Calculated properties

Q: What does r2SCAN give for La2Ir2Si2B [C2/m]?
A: The reflectivity for light of wavelength 450 nm is 44 %, the reflectivity for light of wavelength 550 nm is 43 %, the reflectivity for light of wavelength 633 nm is 44 % and the reflectivity for light of wavelength 650 nm is 44 %.

Q: What does r2SCAN give for Ca3Cu4Si4 [Immm, #71]?
A: The bulk elastic modulus is 86 GPa.

Task: estimate the r2SCAN result for La2PtGe [P21/m, #11].
Answer: mean imaginary part of the interband dielectric function from 800 to 2500 nm 28

Task: estimate the r²SCAN+rVV10 result for SrMnSb2 [P4/nmm, #129].
Answer: mean imaginary part of the interband dielectric function from 800 to 2500 nm 7.4